DFT results

Calculations on Ca2CoRhO6 (space group P-1) with r²SCAN+U yield a net moment of 0.00 μB/atom. With r²SCAN+rVV10, we obtain for Sr6AgN (space group C2/m) a net moment of 0.08 μB/atom.